Q: What does PBE0-1/3 give for As substituting for C in AgNCO (space group P21/m) (1 in 8) (remark: doubtful)?
A: The computed widest gap near the Fermi level is 2.908 eV.

Q: What does DFT (LDA) give for a lutetium substitutional on magnesium (4-fold site) in magnesium orthosilicate (Mg₂SiO₄) (space group Cmc2₁) (substitution level 1/12)?
A: The computed widest gap near the Fermi level is 4.464 eV and the computed gap between filled and empty levels is 0.000 eV.
In experiments on undoped Mg2SiO4 (forsterite, Pnma), the optical gap is 7.5 eV (single crystal, onset of absorption, possibly excitonic, band gap may be higher, optical transmission).

Task: estimate the DFT (LDA) result for Y₂V₂O₇ (space group C2/m).
Answer: computed widest gap near the Fermi level 2.574 eV and computed gap between filled and empty levels 0.179 eV

Task: estimate the ωB97X result for the neutral bromine vacancy in PdSe₆Br₂ (space group P-1) (27-atom supercell).
Answer: computed widest gap near the Fermi level 5.633 eV, computed gap between filled and empty levels 5.633 eV, net spin moment of the cell 1 μB and largest spin moment on one atom 0.656 μB

Task: estimate the r2SCANh result for InGaO₃ II.
Answer: computed widest gap near the Fermi level 3.165 eV and computed gap between filled and empty levels 3.165 eV
Experiment gives InGaO3 (β-Ga2O3 type, C2/m) a band gap of 3.3 eV (approximate).

Q: What does DFT-HSE06 give for SnSi2Ge3 (space group P-4m2)?
A: The computed widest gap near the Fermi level is 0.563 eV and the computed gap between filled and empty levels is 0.563 eV.

Q: What does DFT-PBEsol give for Ca substituting for Nb in B-Nb2O5 (space group C2/c) (1 in 8)?
A: The computed widest gap near the Fermi level is 1.775 eV and the computed gap between filled and empty levels is 0.000 eV.
As measured, Nb2O5 (phase not stated) has a band gap of 3.4 eV (n-type).

Q: What does HLE16 give for the neutral copper interstitial in In₂AlN₃ (space group R3) (24-atom supercell)?
A: The computed widest gap near the Fermi level is 1.165 eV and the computed gap between filled and empty levels is 0.000 eV.

Q: What does DFT-HSE06 give for a mercury substitutional on zinc (site 1 of 3) in Mg₂Zn₅O₇ (space group Imm2) (substitution level 1/10)?
A: The computed widest gap near the Fermi level is 2.268 eV and the computed gap between filled and empty levels is 2.268 eV.

Task: estimate the AK13 result for a copper substitutional on zinc in NaLiZnO₂ (space group P3m1) (substitution level 1/9).
Answer: computed widest gap near the Fermi level 2.086 eV and computed gap between filled and empty levels 0.615 eV

Q: What does r2SCAN+D3(BJ) give for the neutral lithium vacancy in Li₂HfBr₆ (space group P-31m) (27-atom supercell)?
A: The computed widest gap near the Fermi level is 3.531 eV and the computed gap between filled and empty levels is 0.000 eV.

Task: estimate the optPBE-vdW result for ZrNbO₄F (space group P222₁).
Answer: computed widest gap near the Fermi level 3.167 eV and computed gap between filled and empty levels 3.167 eV